{"formula": "LaRh2GaAs", "sg": "P4/nmm", "xc": "r2SCAN meta-GGA", "La 5d orbital occupancy per atom": 2.1, "centre of gravity of the occupied La 5d states with respect to the Fermi energy [eV]": -2.77, "La 4f orbital occupancy per atom": 0.2, "centre of gravity of the occupied La 4f states with respect to the Fermi energy [eV]": -1.92, "Rh 4d orbital occupancy per atom": 8.3, "centre of gravity of the occupied Rh 4d states with respect to the Fermi energy [eV]": -2.74}
{"formula": "V3O4F2", "sg": "P-1", "xc": "r2SCAN+U", "V 3d orbital occupancy per atom": 3.0, "DOS-weighted average of E − E_VBM over occupied V 3d states [eV]": -2.83, "O 2p orbital occupancy per atom": 4.9, "DOS-weighted average of E − E_VBM over occupied O 2p states [eV]": -4.23, "F 2p orbital occupancy per atom": 5.6, "DOS-weighted average of E − E_VBM over occupied F 2p states [eV]": -6.51}
{"formula": "WMn4Al3", "sg": "P4/mmm", "xc": "r2SCAN meta-GGA", "W 5d orbital occupancy per atom": 4.9, "centre of gravity of the occupied W 5d states with respect to the Fermi energy [eV]": -3.40, "Mn 3d orbital occupancy per atom": 6.0, "centre of gravity of the occupied Mn 3d states with respect to the Fermi energy [eV]": -2.19, "Al 3p orbital occupancy per atom": 2.4, "centre of gravity of the occupied Al 3p states with respect to the Fermi energy [eV]": -3.86}
{"formula": "Ni7In2GaAs2", "sg": "C2/m", "xc": "r2SCAN meta-GGA", "Ni 3d orbital occupancy per atom": 8.9, "centre of gravity of the occupied Ni 3d states with respect to the Fermi energy [eV]": -2.01, "In 5s orbital occupancy per atom": 1.3, "centre of gravity of the occupied In 5s states with respect to the Fermi energy [eV]": -5.62, "In 5p orbital occupancy per atom": 1.9, "centre of gravity of the occupied In 5p states with respect to the Fermi energy [eV]": -3.80}
{"formula": "CaAgZnAl", "sg": "F-43m", "xc": "r2SCAN meta-GGA", "Ag 4d orbital occupancy per atom": 9.8, "centre of gravity of the occupied Ag 4d states with respect to the Fermi energy [eV]": -5.21, "Zn 3d orbital occupancy per atom": 10, "centre of gravity of the occupied Zn 3d states with respect to the Fermi energy [eV]": -7.47, "Al 3p orbital occupancy per atom": 3.3, "centre of gravity of the occupied Al 3p states with respect to the Fermi energy [eV]": -2.29}
{"formula": "Ag4IBr3", "sg": "I-42m", "xc": "r2SCAN+rVV10", "Ag 4d orbital occupancy per atom": 9.9, "DOS-weighted average of E − E_VBM over occupied Ag 4d states [eV]": -2.63, "I 5p orbital occupancy per atom": 5.4, "DOS-weighted average of E − E_VBM over occupied I 5p states [eV]": -2.48, "Br 4p orbital occupancy per atom": 5.6, "DOS-weighted average of E − E_VBM over occupied Br 4p states [eV]": -3.08}
{"formula": "ScCuIn", "sg": "P-62m", "xc": "r2SCAN meta-GGA", "Sc 3d orbital occupancy per atom": 1.9, "centre of gravity of the occupied Sc 3d states with respect to the Fermi energy [eV]": -1.81, "Cu 3d orbital occupancy per atom": 9.7, "centre of gravity of the occupied Cu 3d states with respect to the Fermi energy [eV]": -3.44, "In 5s orbital occupancy per atom": 1.2, "centre of gravity of the occupied In 5s states with respect to the Fermi energy [eV]": -6.09}
{"formula": "Sr2InBi2", "sg": "Cmc21", "xc": "r2SCAN+rVV10", "In 5s orbital occupancy per atom": 1.4, "centre of gravity of the occupied In 5s states with respect to the Fermi energy [eV]": -5.62, "In 5p orbital occupancy per atom": 2.1, "Bi 6s orbital occupancy per atom": 1.8, "centre of gravity of the occupied Bi 6s states with respect to the Fermi energy [eV]": -11.33, "Bi 6p orbital occupancy per atom": 4.2}
{"formula": "Tl2MnUTe4", "sg": "P2/m", "xc": "r2SCAN+rVV10", "Tl 6s orbital occupancy per atom": 1.9, "centre of gravity of the occupied Tl 6s states with respect to the Fermi energy [eV]": -5.36, "Tl 6p orbital occupancy per atom": 1.1, "Mn 3d orbital occupancy per atom": 5.4, "centre of gravity of the occupied Mn 3d states with respect to the Fermi energy [eV]": -3.78, "U 6d orbital occupancy per atom": 2.5}
{"formula": "La2Pd3Ga", "sg": "Fmmm", "xc": "r2SCAN meta-GGA", "La 5d orbital occupancy per atom": 2.0, "centre of gravity of the occupied La 5d states with respect to the Fermi energy [eV]": -2.37, "La 4f orbital occupancy per atom": 0.2, "centre of gravity of the occupied La 4f states with respect to the Fermi energy [eV]": -2.05, "Pd 4d orbital occupancy per atom": 9.3, "centre of gravity of the occupied Pd 4d states with respect to the Fermi energy [eV]": -3.08}
{"formula": "Aurivillius-phase SrBi2Ta2O9", "sg": "Cmc21", "xc": "r2SCAN meta-GGA", "O 2p orbital occupancy per atom": 5.0, "DOS-weighted average of E − E_VBM over occupied O 2p states [eV]": -2.26}
{"formula": "La4Mg3Ir2", "sg": "P2/m", "xc": "r2SCAN meta-GGA", "La 5d orbital occupancy per atom": 2.5, "centre of gravity of the occupied La 5d states with respect to the Fermi energy [eV]": -1.92, "La 4f orbital occupancy per atom": 0.2, "centre of gravity of the occupied La 4f states with respect to the Fermi energy [eV]": -1.77, "Ir 5d orbital occupancy per atom": 8.1, "centre of gravity of the occupied Ir 5d states with respect to the Fermi energy [eV]": -2.58}